GGA-PBEsol gives hcp Co [P63/mmc] (remark: without LO-TO splitting) a highest Γ-point phonon frequency of 268 cm-1.